Computed values

HF + GeH(GeH₃)(SiH₃)₂ → GeF(GeH₃)(SiH₃)₂ + H₂ (in water), 1 M in pure H2O, no dissociation, no explicit solvent waters
functional: r2SCAN-D4/SMD//B3LYP-D4
remark: checked against only a few measurements; the continuum hydrates HF too weakly
ΔG at 25 °C: -23.4 kJ mol⁻¹

the aqueous reaction CH3C(O)OOH + GeF2(OH)(GeH3) → CH3COOH + GeF2(OH)(OGeH3), undissociated molecules at 1 mol/L in pure water, no explicit solvent
functional: DLPNO-CCSD(T)/CBS//B3LYP-D4 plus ωB97M-V/SMD solvation
remark: checked against only a few measurements
ΔG at 25 °C: -350.1 kJ mol⁻¹

solution-phase reaction H₂O + Ga(OH)₂(NHGaF(OH)(H₂O))(H₂O) → Ga(OH)₂(NH₂)(H₂O) + GaF(OH)₂(H₂O) (H2O solvent), 1 M in pure H2O, no dissociation, no explicit solvent waters
functional: r2SCAN-D4/SMD//B3LYP-D4
remark: checked against only a few measurements
ΔG at 25 °C: -1.8 kJ mol⁻¹

S(O)₂(OH)(OOH) + GeH(SiH₃)₃ → H₂SO₄ + Ge(OH)(SiH₃)₃ (in water), 1 M in pure H2O, no dissociation, no explicit solvent waters
functional: LC-ωPBE-D3(BJ)/SMD//B3LYP-D4
remark: checked against only a few measurements
ΔG at 25 °C: -365.9 kJ mol⁻¹